First-principles data

compound; symmetry; method; average volume per atom [A^3/atom]
Pt8ZnB2; C2/m; r2SCAN; 13.9
Ag2IrCl8; C2/m; r²SCAN+rVV10; 26.1
Ta7V6; R-3m; r2SCAN; 16.0
CuAlCl5; C2/c; r²SCAN+rVV10; 24.3